When Pd2Hf in P6_222, #180 is calculated with r2SCAN meta-GGA, the formation energy per atom is -0.8 eV per atom.

We ran r2SCAN meta-GGA on Al4Zn15O20 in I-4, #82 and found that its total magnetic moment per atom is 0.0 μB per atom.

We ran DFT (PBEsol) on the (01-12) surface of Rh3Mg2Sb in R-3m, #166 and found that its surface energy is 1.4 J/m².

We ran optB86b-vdW on TiSc2 in P6/mmm, #191 and found that its mean atomic volume is 21 Å³ per atom.